Computed values

crystal, space group, functional, remark, mean atomic volume [Å^3/atom]
tetragonal CrNb₉, "P4/mmm, No. 123", SevenNet-l3i5 (machine-learned potential), -, 18
orthorhombic ZrMnNi₂, "Pmmm, No. 47", PBEsol, not the ground state, 13